Computed values

compound  symmetry  case  functional  remark  surface energy [J/m2]
Ti4Fe  I4/m  (101) surface, 11.0 Å film  MACE-MPA-0 (machine-learned potential)  -  2.14
Gd2S3  Pnma  (001) surface, 15.1 Å film  HSE12  doubtful: it includes the strain energy of another functional's geometry  1.16
Rh4Co  C2/m, #12  (100) face, film thickness 11.4 Å  SevenNet-l3i5 (machine-learned potential)  -  2.04
LiNbIrAl  F-43m  (110) surface, 4.3 Å film  vdW-DF-C09  doubtful: it includes the strain energy of another functional's geometry  2.52
Hf3NbCN2  Imm2, #44  (100) face, film thickness 11.1 Å  r2SCAN  -  1.70
BaSrAl2  Cmcm, #63  (110) face, film thickness 8.8 Å  LDA  -  0.83
hexagonal YH3O3  -  (0001) face, film thickness 8.7 Å  PET-OMAD-S+D3(BJ) (machine-learned potential)  -  0.96
AlZrTaO6  P42nm, #102  (100) face, film thickness 7.0 Å  PBEsol  -  1.29
Cd2Zn3S5  Cm, #8  (010) face, film thickness 5.8 Å  PBEsol  -  0.50
Ta2NbMo3  P4/mmm  (110) surface, 4.5 Å film  PET-OMat-S (machine-learned potential)  -  2.50
gallium(II) oxide (GaO)  Immm, #71  (010) face, film thickness 9.9 Å  SCAN+rVV10  doubtful: it includes the strain energy of another functional's geometry  0.76
ScInZnSe3  P21/m, #11  (010) face, film thickness 7.8 Å  HSEsol  doubtful: it includes the strain energy of another functional's geometry  0.45